Cu substituting for Sn in rutile SnO2 (P42/mnm) (1 in 8) was studied in DFT-r2SCAN, where its unit cell dimension a equals 4.733 Å, its lattice parameter c equals 3.166 Å, its doped-site bond distance d_avg, averaged over the 6 nearest neighbours equals 1.975 Å and its change in cell volume per atom equals -2.218 %. Tl substituting for Sn (site 1 of 3) in Sn5O6 (P21/c) (10% Tl) was studied in r²SCAN+rVV10, where its unit cell dimension a equals 12.93 Å, its b-axis length equals 4.906 Å, its lattice parameter c equals 5.961 Å, its doped-site bond distance d_avg, averaged over the 6 nearest neighbours equals 2.252 Å and its change in cell volume per atom equals -0.299 %. Within DFT-HSE06, the point defect P_O (site 4 of 4) in BaCaC2O6 (P21/m, No. 11) (1 in 24) is found to have a unit cell dimension a of 6.592 Å, a b-axis length of 5.283 Å, a lattice parameter c of 8.566 Å, a mean separation between the doped site and its nearest neighbour (NN) of 1.750 Å and a change in cell volume per atom of 5.583 %. Hf3Si2 (P4/mbm, No. 127) was studied in DFT-r2SCAN, where its unit cell dimension a equals 7.002 Å and its lattice parameter c equals 3.659 Å. When it is measured, a = 7, c = 3.671 Å (U3Si2 type).